Computed values

Calculations on Pm-3m YMg(110) on F-43m InAs(110) with r²SCAN+rVV10 with HSE06 band edges (remark: this method failed a lab check: a barrier's change between two metals on one substrate) yield an electron barrier of -0.58 eV and a hole barrier of 0.87 eV.